Rh(311) slab, slab thickness = 3.4 Å by PBEsol → DOS near E_F (about ±0.2 eV) 1.968 states/eV per atom
ordered W0.5Mo0.5N(100) slab (space group Imm2, orthorhombic), slab thickness = 4.3 Å by PBE → DOS near E_F (about ±0.2 eV) 0.689 states/eV per atom
NiAl, (110)-oriented slab, slab thickness of about 12 Å by PBE → DOS near E_F (about ±0.2 eV) 0.493 states/eV per atom
Ti2Mo2CN(100) slab (space group Imm2, orthorhombic), slab thickness = 6.3 Å by r²SCAN → DOS near E_F (about ±0.2 eV) 0.941 states/eV per atom